- ordered Ta0.75Nb0.25Mo [P4/mmm, no. 123]: PET-OMat-S (machine-learned potential) formation energy from the elements -0.2 eV atom⁻¹
- Zr3TaSe8 [R-3m]: PBEsol (remark: doubtful: it includes the strain energy of another functional's geometry) formation energy from the elements -1.2 eV atom⁻¹
- NbW5Mo2 [P4/mmm]: PBEsol formation energy from the elements 0.0 eV atom⁻¹
- Cd2SbCl [R3m, no. 160]: PBEsol formation energy from the elements -0.3 eV atom⁻¹
- Sc2CuS [Cmcm, no. 63]: r2SCAN formation energy from the elements -1.2 eV atom⁻¹
- Cr4AgZnSe8 [F-43m, no. 216]: HSE06 formation energy from the elements -0.8 eV atom⁻¹
- MoReS4 [Pmmn, no. 59]: r²SCAN+SOC (remark: doubtful: it includes the strain energy of another functional's geometry) formation energy from the elements -0.7 eV atom⁻¹
- CsRbZnFeH6 [P3m1, no. 156]: PBEsol formation energy from the elements -0.3 eV atom⁻¹
- C3H5AuClN [P21/m]: optB88-vdW (remark: doubtful: it includes the strain energy of another functional's geometry) formation energy from the elements -0.1 eV atom⁻¹
- CoTi2Te4 [C2/m]: r²SCAN+rVV10 formation energy from the elements -0.6 eV atom⁻¹
- TaRe3Se6Te2 [P-6m2, no. 187]: r²SCAN+D3(BJ) (remark: doubtful: it includes the strain energy of another functional's geometry) formation energy from the elements -0.2 eV atom⁻¹
- Pt4AgPdGe2 [Cm, no. 8]: OFR2 (remark: doubtful: it includes the strain energy of another functional's geometry) formation energy from the elements -0.3 eV atom⁻¹
- HfFeRhAl [F-43m, no. 216]: AM05 formation energy from the elements -0.7 eV atom⁻¹
- BaAlCuS3 [Cmcm, no. 63]: vdW-DF2 (remark: doubtful: it includes the strain energy of another functional's geometry) formation energy from the elements -1.3 eV atom⁻¹
- Co3Pt4Cu5 [P3m1, no. 156]: r2SCAN formation energy from the elements 0.0 eV atom⁻¹
- Rh6FeCuGa8 [I4/mmm, no. 139]: PBEsol formation energy from the elements -0.5 eV atom⁻¹
- Sb5BP6 [C2/m]: PBEsol formation energy from the elements 0.2 eV atom⁻¹
- Cs2Ag2HfSe4 [C222]: LDA (remark: doubtful: it includes the strain energy of another functional's geometry) formation energy from the elements -1.0 eV atom⁻¹
- BaBi2Al2O7 [R32]: PBEsol+D3(BJ) (remark: doubtful: it includes the strain energy of another functional's geometry) formation energy from the elements -2.3 eV atom⁻¹
- InPbTe2 [P4/mmm, no. 123]: mBEEF formation energy from the elements -0.3 eV atom⁻¹
- Nb5Ag3 [Cmm2, no. 35]: r2SCAN formation energy from the elements 0.1 eV atom⁻¹
- Cd2Zn4S5Se [P3m1, no. 156]: WC (remark: doubtful: it includes the strain energy of another functional's geometry) formation energy from the elements -0.7 eV atom⁻¹
- CsRb2MnO4 [I-42m, no. 121]: r2SCAN formation energy from the elements -1.8 eV atom⁻¹
- strontium superoxide (SrO4) [C2/c, no. 15]: optB86b-vdW (remark: doubtful: it includes the strain energy of another functional's geometry) formation energy from the elements -1.3 eV atom⁻¹